Calculated properties

DFT-PBEsol run on BeS in P42/mnm finished: minimum optical phonon frequency ω_min at the Γ point (imaginary modes negative) = 65.84 cm^-1, lattice thermal conductivity (κxx + κyy + κzz)/3 at 300 K = 71.67 W/(m K), lattice contribution to the thermal conductivity normal to the c axis at 300 K = 56.76 W/(m K), lattice thermal conductivity κL along c at 300 K = 101.5 W/(m K), isotopically pure lattice thermal conductivity κ_pure at 300 K, averaged over x, y and z = 75.34 W/(m K)